Simulation summary

DFT-r2SCAN run on La4Sn2C (I4/mmm) finished: reflectance (450 nm) = 40 %, reflectance (550 nm) = 42 %, reflectance (633 nm) = 42 %, reflectance (650 nm) = 42 %
DFT-r2SCAN run on tetragonal intermetallic Ti2Ru (I4/mmm, #139) finished: reflectance (450 nm) = 60 %, reflectance (550 nm) = 58 %, reflectance (633 nm) = 58 %, reflectance (650 nm) = 57 %
DFT-r2SCAN run on monoclinic Tl2Ba2AgO6 (thallium barium silver oxide) (C2/m, #12) finished: reflectance (450 nm) = 18 %, reflectance (550 nm) = 15 %, reflectance (633 nm) = 12 %, reflectance (650 nm) = 11 %
r2SCAN+rVV10 run on tetragonal intermetallic La5SnBi4 (I4/m, #87) finished: reflectance (450 nm) = 37 %, reflectance (550 nm) = 33 %, reflectance (633 nm) = 34 %, reflectance (650 nm) = 34 %
DFT-r2SCAN run on orthorhombic PdPt14Ge (palladium platinum germanide) (Cmmm, #65) finished: reflectance (450 nm) = 66 %, reflectance (550 nm) = 72 %, reflectance (633 nm) = 76 %, reflectance (650 nm) = 77 %
DFT-r2SCAN run on monoclinic intermetallic MgZnAl3 (P2_1/m, #11) finished: reflectance (450 nm) = 85 %, reflectance (550 nm) = 85 %, reflectance (633 nm) = 85 %, reflectance (650 nm) = 85 %
DFT-r2SCAN run on hexagonal Sr2NiPdP2 (strontium nickel palladium phosphide) (P-6m2, #187) finished: reflectance (450 nm) = 43 %, reflectance (550 nm) = 44 %, reflectance (633 nm) = 52 %, reflectance (650 nm) = 54 %
DFT-r2SCAN run on BaPt3Si (P4mm) finished: reflectance (450 nm) = 48 %, reflectance (550 nm) = 51 %, reflectance (633 nm) = 54 %, reflectance (650 nm) = 54 %